Q: What does transition-state theory on PBE0-D3(BJ) give for the gas-phase reaction Zr(NMe2)3(NiPr2) → ZrH(NMe2)3 + iPrN=CMe2 (remark: not checked against measurements; the saddle lies below the separated products)?
A: The log10(k∞/s⁻¹) at 200 °C is -4.8, the log10(k∞/s⁻¹) at 300 °C is -1.6 and the log10(k∞/s⁻¹) at 400 °C is 0.6.

Q: What does LDA give for wurtzite ZnO with 25% Be on the cation sublattice ((0001) film at +2% biaxial strain, one quasi-random Zn36Be12O48 cell) (remark: not checked against measurements)?
A: The lattice parameter a is 3.115 Å and the cell length c is 4.845 Å.

Task: estimate the transition-state theory with Eckart tunneling on r2SCAN-D4//ωB97X-D3(BJ) result for the gas-phase reaction NH3 + cyclo[NHSiH2NHSiH2] → NH2SiH2NHSiH2NH2 (second reactant: a molecular model of a silazane ring of two Si; surface modeled: silicon nitride) (remark: not checked against measurements; a structure keeps a stray imaginary mode).
Answer: log10 of the bimolecular rate constant in cm³/(molecule·s) at 100 °C (high-pressure limit) -20.4, log10 of the bimolecular rate constant in cm³/(molecule·s) at 200 °C (high-pressure limit) -19.0, log10 of the bimolecular rate constant in cm³/(molecule·s) at 300 °C (high-pressure limit) -18.0 and log10 of the bimolecular rate constant in cm³/(molecule·s) at 400 °C (high-pressure limit) -17.2

Q: What does r2SCAN on r2SCAN+rVV10 geometries give for one Xe atom in amorphous SiO2 with one OH group to six Si (modelled as Si36O75H6) (at one cell's bottleneck, in a ring of 9 Si and 9 O atoms, centred 0.57 Å from the nearest atom of the undisturbed glass, closest contact Xe to H 2.67 Å) (remark: not checked against measurements; the glass is a bond-switching model)?
A: The E$_{a}$ for permeation (highest transition state on the easiest route through the glass vs. the free gas) is 3.39 eV and the E$_{TS}$ − E$_{min}$ for diffusion (TS: highest point of the easiest path through the glass, min: lowest-energy site) is 3.33 eV.

Q: What does RPBE//r2SCAN+rVV10 give for the etch step H2O2(g) → H2O (near the surface, with no covalent bond to it) + O (on the site's neighbour Si and a further Ge), with the surface's Si-Ge parted (the first reaction of H2O2 near the Si-Si back bond of (*Ge)(*GeH)(*Si)SiH) on (100) surface of Si$_{0.5}$Ge$_{0.5}$ in the 2×1 reconstruction with one H at each end of every dimer (at a site with one Si that starts bonded to Si at 2.36, Si at 2.36, Si at 2.39 and Ge at 2.41 Å, 1.22 nm² cell) (remark: r2SCAN+rVV10 missed its lab check on barriers; another bond may react more easily; one random arrangement of the alloy)?
A: The activation energy from the adsorbed state is 0.81 eV, the transition-state energy minus the sum of the isolated reactant energies is 0.96 eV, the energy barrier for the reverse reaction is 4.24 eV and the effective activation energy E$_{a}$,eff (greatest rise from any state to any later state) is 0.96 eV.

Task: estimate the HISS result for a C vacancy near the interface of SiO2 on the polar faces of 4H-SiC (6.4 Å into the 4H-SiC from interface 1, the Si face, (0001), of 4H-SiC against SiO2, at a site bonded to 4 Si) (remark: one site in one model; shallow levels aren't counted).
Answer: favoured charge state with the Fermi energy at the 4H-SiC VBM 2 e and lowest-formation-energy charge state at the 4H-SiC conduction band minimum -2 e

Q: What does ωB97M-V//ωB97X-D3(BJ) give for dissociative electron capture by gaseous SCl$_{3}$ to give SCl$_{2}$ + Cl⁻ (remark: not checked against measurements)?
A: The thermodynamic threshold (T = 0 K) is -2.93 eV.

Task: estimate the LDA result for layered hexagonal (held flat) Ga0.75Sc0.25N with Lu on 16.7% of the cation sites (stress-free, one quasi-random Ga28Sc12Lu8N48 cell) (remark: not checked against measurements).
Answer: energy difference from the wurtzite phase, E − E$_{wurtzite}$ 134.0 meV per formula unit